Si(001)-2×1 with all other surface sites capped by H, band of the Ge-H stretch of GeH bonded to Ge and two Si (one mode per cell) at the reacting site after the step SbH3(g) → SbH2* + H* (at the two atoms of one dimer (bare Ge and bare Ge)), A$_{cell}$ = 2.4 nm²
functional: GGA-PBEsol
remark: the product may have lower forms
mean length of the stretching bonds: 1.548 Å

α-cristobalite SiO2(101) with 4.9 single silanols per nm², band of the Si-O stretch of OH bonded to Si (mixed with the motion of the slab's own bonds; bend of OH bonded to Si; the highest in wavenumber of 3 such; one mode per cell) at the reacting site after the step O-H* + Si(nPr)(OMe)3 → O-Si(nPr)(OMe)2* + MeOH, 1.6 nm² cell
functional: r2SCAN+rVV10
remark: the product may have lower forms
mean length of the stretching bonds: 1.607 Å
Cartesian force constant between the bond's two atoms (along the bond): 29.6 eV/Å²
share of the named motion in the band: 36 %